Computed values

otherwise H-covered Si(001) with a (2×1) reconstruction, reaction SiH3CH3(g) → SiH3* + CH3* (dissociative adsorption) at the two atoms of one dimer (bare Ge and bare Ge), 2.36 nm² cell
functional: HSE06-D3(BJ)//r²SCAN+rVV10
remark: r2SCAN+rVV10 missed its lab check on barriers
surface reaction barrier from the adsorbed reactant, E<sub>act</sub>: 1.50 eV
transition state energy with respect to the isolated reactants: 0.90 eV
reverse activation energy: 2.77 eV
energetic span δE, max(E<sub>j</sub> − E<sub>i</sub>) with state j after state i: 1.50 eV

gaseous Al(nPr)Cl2, name: dichloro(propyl)aluminium
functional: ωB97M-V//ωB97X-D3(BJ)
energy change of the cation on relaxation from the neutral geometry: -0.97 eV